{"compound": "NaCaGeO3(OH)", "space_group": "P2_1", "method": "r2SCAN + spin-orbit coupling", "hole-band spin splitting [meV]": 0.00, "spin splitting of the conduction band [meV]": 0.00}
{"compound": "SrAsH", "space_group": "R3m", "method": "r2SCAN + spin-orbit coupling", "hole-band spin splitting [meV]": 0.00, "spin splitting of the conduction band [meV]": 0.00, "conduction-band spin-splitting constant α [eV Å]": 0.17}
{"compound": "C12H9FN2O", "space_group": "Cc", "method": "r2SCAN + spin-orbit coupling", "hole-band spin splitting [meV]": 0.00, "spin splitting of the conduction band [meV]": 1}
{"compound": "BiIn2GaSe6", "space_group": "C2/c", "method": "r2SCAN + spin-orbit coupling", "hole-band spin splitting [meV]": 0.00, "VB spin-splitting coefficient α [eV Å]": 0.00, "spin splitting of the conduction band [meV]": 0.00, "conduction-band spin-splitting constant α [eV Å]": 0.00}
{"compound": "CsKZrCl6", "space_group": "P-31c", "method": "r2SCAN + spin-orbit coupling", "hole-band spin splitting [meV]": 0.00, "VB spin-splitting coefficient α [eV Å]": 0.00, "spin splitting of the conduction band [meV]": 0.00, "conduction-band spin-splitting constant α [eV Å]": 0.00}
{"compound": "RbTl3Br4", "space_group": "Cmmm", "method": "r2SCAN + spin-orbit coupling", "hole-band spin splitting [meV]": 0.00, "VB spin-splitting coefficient α [eV Å]": 0.00, "spin splitting of the conduction band [meV]": 0.00, "conduction-band spin-splitting constant α [eV Å]": 0.00}
{"compound": "lutetium orthothiophosphate (LuPS4)", "space_group": "P-1", "method": "r2SCAN + spin-orbit coupling", "hole-band spin splitting [meV]": 0.00, "VB spin-splitting coefficient α [eV Å]": 0.00, "spin splitting of the conduction band [meV]": 0.00, "conduction-band spin-splitting constant α [eV Å]": 0.00}
{"compound": "Sc2GeO5", "space_group": "C2/c", "method": "r2SCAN + spin-orbit coupling", "hole-band spin splitting [meV]": 0.00, "VB spin-splitting coefficient α [eV Å]": 0.00, "spin splitting of the conduction band [meV]": 0.00, "conduction-band spin-splitting constant α [eV Å]": 0.00}
{"compound": "Ba2InGaSe5", "space_group": "Cmc2_1", "method": "r2SCAN + spin-orbit coupling", "hole-band spin splitting [meV]": 0.00, "VB spin-splitting coefficient α [eV Å]": 0.12, "spin splitting of the conduction band [meV]": 0.00, "conduction-band spin-splitting constant α [eV Å]": 0.18}
{"compound": "BaLuHO2", "space_group": "P3221", "method": "r2SCAN + spin-orbit coupling", "hole-band spin splitting [meV]": 0.00, "spin splitting of the conduction band [meV]": 12}
{"compound": "Ag4HgSi2S7", "space_group": "Cc", "method": "r2SCAN + spin-orbit coupling", "hole-band spin splitting [meV]": 4, "spin splitting of the conduction band [meV]": 0.00}
{"compound": "Lu3Y13O24", "space_group": "C2", "method": "r2SCAN + spin-orbit coupling", "hole-band spin splitting [meV]": 35, "spin splitting of the conduction band [meV]": 0.00}
{"compound": "SrSn5Se6", "space_group": "C2/m", "method": "r2SCAN + spin-orbit coupling", "hole-band spin splitting [meV]": 0.00, "VB spin-splitting coefficient α [eV Å]": 0.00, "spin splitting of the conduction band [meV]": 0.00, "conduction-band spin-splitting constant α [eV Å]": 0.00}
{"compound": "protactinium(V) bromide (PaBr5)", "space_group": "P2_1/c", "method": "r2SCAN + spin-orbit coupling", "hole-band spin splitting [meV]": 0.00, "VB spin-splitting coefficient α [eV Å]": 0.00, "spin splitting of the conduction band [meV]": 0.00, "conduction-band spin-splitting constant α [eV Å]": 0.00}
{"compound": "K2NaScBi2", "space_group": "Ibam", "method": "r2SCAN + spin-orbit coupling", "hole-band spin splitting [meV]": 0.00, "VB spin-splitting coefficient α [eV Å]": 0.00, "spin splitting of the conduction band [meV]": 0.00, "conduction-band spin-splitting constant α [eV Å]": 0.00}
{"compound": "NaNbOCl4", "space_group": "C2", "method": "r2SCAN + spin-orbit coupling", "hole-band spin splitting [meV]": 1, "spin splitting of the conduction band [meV]": 0.00}
{"compound": "calcium magnesium silicide (CaMgSi)", "space_group": "F-43m", "method": "r2SCAN + spin-orbit coupling", "hole-band spin splitting [meV]": 1, "spin splitting of the conduction band [meV]": 0.00}
{"compound": "Ra2PoO", "space_group": "P4/nmm", "method": "r2SCAN + spin-orbit coupling", "hole-band spin splitting [meV]": 0.00, "VB spin-splitting coefficient α [eV Å]": 0.00, "spin splitting of the conduction band [meV]": 0.00, "conduction-band spin-splitting constant α [eV Å]": 0.00}
{"compound": "MgGaAlTe2Se2", "space_group": "C2", "method": "r2SCAN + spin-orbit coupling", "hole-band spin splitting [meV]": 0.00, "VB spin-splitting coefficient α [eV Å]": 0.11, "spin splitting of the conduction band [meV]": 0.00, "conduction-band spin-splitting constant α [eV Å]": 0.18}
{"compound": "Cu2HfS3", "space_group": "C2/m", "method": "r2SCAN + spin-orbit coupling", "hole-band spin splitting [meV]": 0.00, "VB spin-splitting coefficient α [eV Å]": 0.00, "spin splitting of the conduction band [meV]": 0.00, "conduction-band spin-splitting constant α [eV Å]": 0.00}
{"compound": "Sr4Sn4O11", "space_group": "Pm", "method": "r2SCAN + spin-orbit coupling", "hole-band spin splitting [meV]": 0.00, "spin splitting of the conduction band [meV]": 0.00}
{"compound": "C36H34N2", "space_group": "P-1", "method": "r2SCAN + spin-orbit coupling", "hole-band spin splitting [meV]": 0.00, "VB spin-splitting coefficient α [eV Å]": 0.00, "spin splitting of the conduction band [meV]": 0.00, "conduction-band spin-splitting constant α [eV Å]": 0.00}
{"compound": "Rb2Sr(SeO4)2", "space_group": "R-3m", "method": "r2SCAN + spin-orbit coupling", "hole-band spin splitting [meV]": 0.00, "VB spin-splitting coefficient α [eV Å]": 0.00, "spin splitting of the conduction band [meV]": 0.00, "conduction-band spin-splitting constant α [eV Å]": 0.00}
{"compound": "cobalt arsenic sulfide (CoAsS)", "space_group": "Pmn2_1", "method": "r2SCAN + spin-orbit coupling", "hole-band spin splitting [meV]": 14, "spin splitting of the conduction band [meV]": 0.00}